First-principles data

When Sc₃Cu₂Zn (P4/mmm) is calculated with DFT-r2SCAN (remark: without LO-TO splitting), the highest optical phonon frequency at Γ is 239 cm⁻¹.
When RbCsGaF₅ (Pmmm) is calculated with PET-MAD-S 1.6 (machine-learned potential) (remark: without LO-TO splitting), the highest optical phonon frequency at Γ is 512 cm⁻¹.
When D022 TaAl₃ (-0.5% (100) biaxial strain) is calculated with DFT-PBEsol (remark: without LO-TO splitting), the highest optical phonon frequency at Γ is 363 cm⁻¹.
We ran DFT-HSE06 on Zr5Ta (P-62m) (remark: without LO-TO splitting) and found that its highest optical phonon frequency at Γ is 214 cm⁻¹.